Crystal  Case  Functional  Remark  q (stable for all E_F in the 4H-SiC gap) [e]
near-interface C_Si defect in SiO2/4H-SiC(1-100)  site coordinated to 4 C in the 4H-SiC layer, at a distance of 5.6 Å from interface 2  TASK  one site in one model; shallow levels aren't counted  0.00